[HSE06 on r2SCAN geometries] amorphous InGaZnO4 cooled from the melt at 270 K/ps, O atom (bonded to 2 In and 2 Ga; 2.82 Å from the defect) at interstitial H (charge -1; as a hydroxyl; nearest metals In at 2.6 Å, In at 2.7 Å, Ga at 2.8 Å, In at 2.8 Å and In at 3.0 Å) (remark: such values missed their lab check; a learned potential made the glass; metals trap two of the electrons, and in HSE06 such forms are almost never as stable as charge +1; includes a lasting rearrangement of the glass): electric quadrupole coupling constant C_Q of the O-17 nucleus = 4.84 MHz